First-principles data

ZrSi in Fm-3m, #225 / GGA-PBEsol / fully quasi-harmonic average linear thermal expansivity at 300 K using the PBEsol functional: 7.0 ppm/K / fraction of the positive thermal expansion canceled by negative-Grüneisen modes at 300 K (PBEsol): 0.0 %; vs experiment: ZrSi (phase not stated): linear thermal expansion coefficient = 8.3 10⁻⁶/K